* TaO2 [I41/a], Nb substituting for Ta, 1 in 8: DFT (LDA) (remark: doubtful: it includes the strain energy of another functional's geometry) substitution energy 0.40 eV
* Sc5RhAg4 [P4/mmm], Hf substituting for Sc (next to 8 Ag), 1 in 20: DFT-r2SCAN substitution energy 0.88 eV